When the reaction ScCp2Cl* + H* → ScCpCl* + CpH* on Al/Sc-terminated Al3Sc(111) precovered with 10.3 H per nm² (A = 2.03 nm²) is calculated with harmonic transition-state theory on RPBE//rev-vdW-DF2 (remark: only an estimate, as no saddle converged; may be too fast, as any rise to the separated fragments isn't counted), the log10 of the forward rate constant in s⁻¹ (200 °C, per site at unit coverages) is -7.2, the log10 of the forward rate constant in s⁻¹ (300 °C, per site at unit coverages) is -3.7 and the log10 of the forward rate constant in s⁻¹ (400 °C, per site at unit coverages) is -1.3.
When HCOOH* dissociation into HCO* and OH* on Ru(0001) with 5.9 preadsorbed CH3 per nm² (A = 1.02 nm²) is calculated with harmonic transition-state theory on optB88-vdW//rev-vdW-DF2 (remark: the same calculation in rev-vdW-DF2 missed its lab check on clean surfaces' barriers), the log10 of the forward rate constant in s⁻¹ (200 °C) is 10.0, the log10 of the forward rate constant in s⁻¹ (300 °C) is 10.4 and the log10 of the forward rate constant in s⁻¹ (400 °C) is 10.7.
We ran harmonic transition-state theory on rev-vdW-DF2 on the reaction Ni(CH2CHCH2)(Cp)* → Ni(cyclo[CCHCHCHCH])(CH2CHCH2)* + H* on Ni/Si-terminated NiSi(111) precovered with 1.9 (Cp) per nm² (A = 1.54 nm²) (remark: this method missed its lab check on clean surfaces' barriers; may be too fast, as any rise to the separated fragments isn't counted) and found that its log10 of the forward rate constant in s⁻¹ (200 °C) is 1.7, its log10 of the forward rate constant in s⁻¹ (300 °C) is 3.8, its log10 of the forward rate constant in s⁻¹ (400 °C) is 5.3 and its log10 of the reaction probability per collision from the gas (300 °C, if the layer doesn't block it) is 0.0.
When the reaction SiCl4* → SiCl3* + Cl* on Si-terminated tetragonal MoSi2(112) precovered with 3.6 (Cp) per nm² (1.65 nm² cell) is calculated with harmonic transition-state theory on r2SCAN+rVV10//rev-vdW-DF2 (remark: the same calculation in rev-vdW-DF2 missed its lab check on clean surfaces' barriers; the barrier may be too high, as the path starts above the reactants' lowest state; the layer rearranges into a higher form than its reference, and a lower one may exist; the search may have missed a lower arrangement of the layer; the saddle is mainly another motion than the bond's breaking; may be too fast, as any rise to the separated fragments isn't counted), the log10 of the forward rate constant in s⁻¹ (200 °C) is -17.5, the log10 of the forward rate constant in s⁻¹ (300 °C) is -12.4, the log10 of the forward rate constant in s⁻¹ (400 °C) is -8.8 and the log10 of the reaction probability per collision from the gas (300 °C, if the layer doesn't block it) is -25.0.
We ran harmonic transition-state theory on RPBE//rev-vdW-DF2 on the reaction Ti(N(CH3)2)3(Cp)* → Ti(CH3NCH2)(N(CH3)2)2(Cp)* + H* on Si-terminated C54-TiSi2(111) precovered with 8.8 Cl per nm² (1.82 nm² cell) (remark: the surface itself rearranges; the layer rearranges into a lower form than its reference; an adsorbed state may be short-lived; counts from the reactant's rearranged layer; may include a further rebuilding of the surface; only an estimate, as no saddle converged; may be too fast, as any rise to the separated fragments isn't counted; the reactant is unbound in this method, so this means little) and found that its log10 of the forward rate constant in s⁻¹ (200 °C) is 2.1, its log10 of the forward rate constant in s⁻¹ (300 °C) is 3.8 and its log10 of the forward rate constant in s⁻¹ (400 °C) is 5.0.
We ran harmonic transition-state theory on RPBE//rev-vdW-DF2 on the reaction CH3CH(CH3)OH* → CH3CH(CH2)OH* + H* on Rh(111) precovered with 3.0 CH2CHCH2 per nm² (1.01 nm² cell) (remark: may be too fast, as any rise to the separated fragments isn't counted; the reactant is unbound in this method, so this means little) and found that its log10 of the forward rate constant in s⁻¹ (200 °C) is -0.1, its log10 of the forward rate constant in s⁻¹ (300 °C) is 2.0 and its log10 of the forward rate constant in s⁻¹ (400 °C) is 3.6.
When the reaction Ir(CH2CHCHCH2)(Cp)* + O* → Ir(CH2CHCCH2)(Cp)* + OH* on Ir(111) precovered with 7.4 O per nm² (A = 1.61 nm²) is calculated with harmonic transition-state theory on rev-vdW-DF2 (remark: this method missed its lab check on clean surfaces' barriers; the barrier may be too high, as the path starts above the reactants' lowest state; a lower path, on which other bonds change too, may exist; may be too fast, as any rise to the separated fragments isn't counted), the log10 of the forward rate constant in s⁻¹ (200 °C, per site at unit coverages) is -1.3, the log10 of the forward rate constant in s⁻¹ (300 °C, per site at unit coverages) is 1.4 and the log10 of the forward rate constant in s⁻¹ (400 °C, per site at unit coverages) is 3.3.
When the reaction Mo(N(CH3)2)2N* → Mo(N(CH3)2)2* + N* on Mo/N-terminated β-Mo2N(001) is calculated with harmonic transition-state theory on rev-vdW-DF2 (remark: this method missed its lab check on barriers), the log10 of the forward rate constant in s⁻¹ (200 °C) is -2.8, the log10 of the forward rate constant in s⁻¹ (300 °C) is 0.1, the log10 of the forward rate constant in s⁻¹ (400 °C) is 2.0 and the log10 of the backward rate constant in s⁻¹ (300 °C, per site at unit coverages) is 1.3.
When the reaction Al(N(CH3)2)Cl2* → Al(N(CH3)2)Cl* + Cl* on Al-terminated Ni2Al3(10-11) is calculated with harmonic transition-state theory on RPBE//rev-vdW-DF2, the log10 of the forward rate constant in s⁻¹ (200 °C) is 9.8, the log10 of the forward rate constant in s⁻¹ (300 °C) is 10.3, the log10 of the forward rate constant in s⁻¹ (400 °C) is 10.8, the log10 of the backward rate constant in s⁻¹ (300 °C, per site at unit coverages) is 9.3 and the log10 of the reaction probability per collision from the gas (300 °C) is 0.0.
We ran harmonic transition-state theory on optB88-vdW//rev-vdW-DF2 on the reaction RhCl(CO)2* → Rh(CO)2* + Cl* on Si-terminated MnP-type RhSi(011) (axes b < a < c) precovered with 20.2 Rh per nm² (A = 1.58 nm²) (remark: the same calculation in rev-vdW-DF2 missed its lab check on clean surfaces' barriers; the surface itself rearranges; an adsorbed state may be short-lived; it may split as it lands; may be too fast, as any rise to the separated fragments isn't counted) and found that its log10 of the forward rate constant in s⁻¹ (200 °C) is 10.7, its log10 of the forward rate constant in s⁻¹ (300 °C) is 10.8 and its log10 of the forward rate constant in s⁻¹ (400 °C) is 11.0.
We ran harmonic transition-state theory on optB88-vdW//rev-vdW-DF2 on the dissociation of adsorbed H2 into 2 H adatoms on Mo(110) with CH2CHCHCH2 preadsorbed at 1.8 nm⁻² (A = 1.12 nm²) (remark: the same calculation in rev-vdW-DF2 missed its lab check on clean surfaces' barriers; the layer has a lower arrangement that the search missed) and found that its log10 of the forward rate constant in s⁻¹ (200 °C) is 12.0, its log10 of the forward rate constant in s⁻¹ (300 °C) is 12.2, its log10 of the forward rate constant in s⁻¹ (400 °C) is 12.4, its log10 of the backward rate constant in s⁻¹ (300 °C, per site at unit coverages) is 3.1 and its log10 of the reaction probability per collision from the gas (300 °C, if the layer doesn't block it) is 0.0.
When hydrogen transfer from cyclo[CCHCHCHCH]* to the mixed Al–Cu-terminated η2-CuAl(001) surface (axes b < c < a), giving cyclo[CCCHCHCH]* + H* is calculated with harmonic transition-state theory on optB88-vdW//rev-vdW-DF2 (remark: the same calculation in rev-vdW-DF2 missed its lab check on barriers), the log10 of the forward rate constant in s⁻¹ (200 °C) is -5.4, the log10 of the forward rate constant in s⁻¹ (300 °C) is -2.1, the log10 of the forward rate constant in s⁻¹ (400 °C) is 0.1 and the log10 of the backward rate constant in s⁻¹ (300 °C, per site at unit coverages) is -0.2.
We ran harmonic transition-state theory on optB88-vdW//rev-vdW-DF2 on the reaction Al(N(CH3)2)2(CH3)* → Al(N(CH3)2)(CH3)* + N(CH3)2* on Al-terminated Al3Ti(110) precovered with 8.6 C per nm² (A = 1.4 nm²) (remark: the same calculation in rev-vdW-DF2 missed its lab check on clean surfaces' barriers; the surface itself rearranges; the layer rearranges into a lower form than its reference; the layer has a lower arrangement that the search missed; counts from the reactant's rearranged layer; may include a further rebuilding of the surface) and found that its log10 of the forward rate constant in s⁻¹ (200 °C) is 8.7, its log10 of the forward rate constant in s⁻¹ (300 °C) is 9.6, its log10 of the forward rate constant in s⁻¹ (400 °C) is 10.2 and its log10 of the backward rate constant in s⁻¹ (300 °C, per site at unit coverages) is 9.7.
We ran harmonic transition-state theory on rev-vdW-DF2 on the reaction (EtCp)* → cyclo[C(CHCH3)CHCHCHCH]* + H* on Al-terminated NiAl(100) (remark: this method missed its lab check on barriers) and found that its log10 of the forward rate constant in s⁻¹ (200 °C) is 6.2, its log10 of the forward rate constant in s⁻¹ (300 °C) is 7.4, its log10 of the forward rate constant in s⁻¹ (400 °C) is 8.2 and its log10 of the backward rate constant in s⁻¹ (300 °C, per site at unit coverages) is 3.8.
When the reaction Si3H8* → SiH3SiH2* + SiH3* on Si-terminated tetragonal WSi2(112) precovered with 14.5 Si per nm² (1.24 nm² cell) is calculated with harmonic transition-state theory on r2SCAN+rVV10//rev-vdW-DF2 (remark: the same calculation in rev-vdW-DF2 missed its lab check on clean surfaces' barriers; the surface itself rearranges; the layer rearranges into a lower form than its reference; an adsorbed state may be short-lived; the search may have missed a lower arrangement of the layer), the log10 of the forward rate constant in s⁻¹ (200 °C) is 1.4, the log10 of the forward rate constant in s⁻¹ (300 °C) is 3.1 and the log10 of the forward rate constant in s⁻¹ (400 °C) is 4.4.
We ran harmonic transition-state theory on optB88-vdW//rev-vdW-DF2 on SiHCl3* dissociation into SiCl3* and H* on Si-terminated NiSi2(111) with 8.7 preadsorbed Cl atoms per nm² (A = 1.15 nm²) (remark: the same calculation in rev-vdW-DF2 missed its lab check on clean surfaces' barriers; the surface itself rearranges; the barrier may be too high, as the path starts above the reactants' lowest state; the layer rearranges into a higher form than its reference, and a lower one may exist; may be too fast, as any rise to the separated fragments isn't counted) and found that its log10 of the forward rate constant in s⁻¹ (200 °C) is -15.3, its log10 of the forward rate constant in s⁻¹ (300 °C) is -10.4 and its log10 of the forward rate constant in s⁻¹ (400 °C) is -6.9.
When decomposition of CH3NCH* to CH3N* + CH* on D0₂₃-structured (I4/mmm) ZrAl3(110) with Al termination is calculated with harmonic transition-state theory on rev-vdW-DF2 (remark: this method missed its lab check on barriers), the log10 of the forward rate constant in s⁻¹ (200 °C) is 4.3, the log10 of the forward rate constant in s⁻¹ (300 °C) is 5.7, the log10 of the forward rate constant in s⁻¹ (400 °C) is 6.8 and the log10 of the backward rate constant in s⁻¹ (300 °C, per site at unit coverages) is -1.0.
When the reaction CoH(PF3)4* → Co(PF3)4* + H* on Si-terminated CoSi2(111) precovered with 4.0 CH3 per nm² (1.49 nm² cell) is calculated with harmonic transition-state theory on rev-vdW-DF2 (remark: this method missed its lab check on clean surfaces' barriers; the saddle has no imaginary mode on a rigid slab; may be too fast, as any rise to the separated fragments isn't counted), the log10 of the forward rate constant in s⁻¹ (200 °C) is 9.5, the log10 of the forward rate constant in s⁻¹ (300 °C) is 10.0, the log10 of the forward rate constant in s⁻¹ (400 °C) is 10.4 and the log10 of the reaction probability per collision from the gas (300 °C, if the layer doesn't block it) is -3.9.
We ran harmonic transition-state theory on r2SCAN+rVV10//rev-vdW-DF2 on splitting of Hf(NH)F* into HfF* + NH* on the mixed hafnium/nitrogen-terminated HfN(100) surface (remark: the same calculation in rev-vdW-DF2 missed its lab check on barriers; the saddle has no imaginary mode on a rigid slab) and found that its log10 of the forward rate constant in s⁻¹ (200 °C) is -16.0, its log10 of the forward rate constant in s⁻¹ (300 °C) is -10.9, its log10 of the forward rate constant in s⁻¹ (400 °C) is -7.3 and its log10 of the backward rate constant in s⁻¹ (300 °C, per site at unit coverages) is 7.9.
When Zn(N(CH3)2)(C2H5)* → Zn(C2H5)* + N(CH3)2* on the W(110) surface is calculated with harmonic transition-state theory on r2SCAN+rVV10//rev-vdW-DF2 (remark: the same calculation in rev-vdW-DF2 missed its lab check on barriers; no saddle, as the path falls straight to the products), the log10 of the forward rate constant in s⁻¹ (200 °C) is 12.0, the log10 of the forward rate constant in s⁻¹ (300 °C) is 12.1, the log10 of the forward rate constant in s⁻¹ (400 °C) is 12.2 and the log10 of the backward rate constant in s⁻¹ (300 °C, per site at unit coverages) is 7.3.
When the reaction Si2H6* → SiH3SiH2* + H* on Ni-terminated δ-Ni2Si(100) (axes b < a < c) precovered with 5.7 CO per nm² (A = 1.05 nm²) is calculated with harmonic transition-state theory on optB88-vdW//rev-vdW-DF2 (remark: the same calculation in rev-vdW-DF2 missed its lab check on clean surfaces' barriers; an adsorbate has partly split; it may split as it lands), the log10 of the forward rate constant in s⁻¹ (200 °C) is 11.7, the log10 of the forward rate constant in s⁻¹ (300 °C) is 12.0 and the log10 of the forward rate constant in s⁻¹ (400 °C) is 12.2.
When the reaction C2H6* → 2 CH3* on Sc/Si-terminated ScSi(010) (axes c < a < b) is calculated with harmonic transition-state theory on RPBE//rev-vdW-DF2, the log10 of the forward rate constant in s⁻¹ (200 °C) is -11.6, the log10 of the forward rate constant in s⁻¹ (300 °C) is -7.5, the log10 of the forward rate constant in s⁻¹ (400 °C) is -4.5, the log10 of the backward rate constant in s⁻¹ (300 °C, per site at unit coverages) is -8.4 and the log10 of the reaction probability per collision from the gas (300 °C) is -22.9.
We ran harmonic transition-state theory on rev-vdW-DF2 on the reaction CH3CCH* → CH3CC* + H* on Al/Cu-terminated θ-CuAl2(101) (remark: this method missed its lab check on barriers) and found that its log10 of the forward rate constant in s⁻¹ (200 °C) is -3.3, its log10 of the forward rate constant in s⁻¹ (300 °C) is -0.3, its log10 of the forward rate constant in s⁻¹ (400 °C) is 1.7, its log10 of the backward rate constant in s⁻¹ (300 °C, per site at unit coverages) is 4.8 and its log10 of the reaction probability per collision from the gas (300 °C) is -1.3.
We ran harmonic transition-state theory on rev-vdW-DF2 on the reaction Ti(CH3NCH2)(N(CH3)2)* → Ti(N(CH3)2)* + CH3NCH2* on Si/Ti-terminated Ti5Si3(0001) (remark: this method missed its lab check on barriers; the program warned about an electronic state) and found that its log10 of the forward rate constant in s⁻¹ (200 °C) is 5.2, its log10 of the forward rate constant in s⁻¹ (300 °C) is 6.6, its log10 of the forward rate constant in s⁻¹ (400 °C) is 7.6 and its log10 of the backward rate constant in s⁻¹ (300 °C, per site at unit coverages) is 9.9.
When the reaction Cu(hfac)(vtms)* + H* → Cu(vtms)* + Hhfac* on Cu(111) (Hhfac: hexafluoroacetylacetone (enol), hfac: hexafluoroacetylacetonate, vtms: vinyltrimethylsilane, SiC5H12) is calculated with harmonic transition-state theory on r2SCAN+rVV10//rev-vdW-DF2 (remark: the same calculation in rev-vdW-DF2 missed its lab check on barriers; the saddle is only one stage's, and another may be higher; DFT didn't follow the whole path), the log10 of the forward rate constant in s⁻¹ (200 °C, per site at unit coverages) is 2.7, the log10 of the forward rate constant in s⁻¹ (300 °C, per site at unit coverages) is 4.6, the log10 of the forward rate constant in s⁻¹ (400 °C, per site at unit coverages) is 5.9 and the log10 of the backward rate constant in s⁻¹ (300 °C, per site at unit coverages) is 11.0.
We ran harmonic transition-state theory on rev-vdW-DF2 on splitting of Co(CO)2* into Co(CO)* + CO* on the mixed aluminum/cobalt-terminated CoAl(110) surface (remark: this method missed its lab check on barriers; a ligand is bound by another atom than usual) and found that its log10 of the forward rate constant in s⁻¹ (200 °C) is 7.1, its log10 of the forward rate constant in s⁻¹ (300 °C) is 8.1 and its log10 of the forward rate constant in s⁻¹ (400 °C) is 8.9.
When the reaction Pt(CH2CHCH2)2* → Pt(CH2CHCH2)(CH2CHCH)* + H* on Si-terminated PtSi(011) (axes b < a < c) precovered with 3.8 CH2CHCH2 per nm² (A = 1.58 nm²) is calculated with harmonic transition-state theory on rev-vdW-DF2 (remark: this method missed its lab check on clean surfaces' barriers; the layer rearranges into a higher form than its reference, and a lower one may exist; may be too fast, as any rise to the separated fragments isn't counted), the log10 of the forward rate constant in s⁻¹ (200 °C) is -3.5, the log10 of the forward rate constant in s⁻¹ (300 °C) is -0.6 and the log10 of the forward rate constant in s⁻¹ (400 °C) is 1.5.
When the reaction HCOOH* → COOH* + H* on Pt(111) is calculated with harmonic transition-state theory on r2SCAN+rVV10//rev-vdW-DF2 (remark: the same calculation in rev-vdW-DF2 missed its lab check on barriers), the log10 of the forward rate constant in s⁻¹ (200 °C) is 6.9, the log10 of the forward rate constant in s⁻¹ (300 °C) is 8.0, the log10 of the forward rate constant in s⁻¹ (400 °C) is 8.7, the log10 of the backward rate constant in s⁻¹ (300 °C, per site at unit coverages) is 1.7 and the log10 of the reaction probability per collision from the gas (300 °C) is -1.5.
We ran harmonic transition-state theory on RPBE//rev-vdW-DF2 on the reaction Co(CH2CHCH2)(CO)3* → Co(CH2CHCH)(CO)3* + H* on Co/Si-terminated CoSi(100) precovered with 5.1 I per nm² (1.56 nm² cell) (remark: may be too fast, as any rise to the separated fragments isn't counted; the reactant is unbound in this method, so this means little) and found that its log10 of the forward rate constant in s⁻¹ (200 °C) is -29.9, its log10 of the forward rate constant in s⁻¹ (300 °C) is -22.9 and its log10 of the forward rate constant in s⁻¹ (400 °C) is -17.9.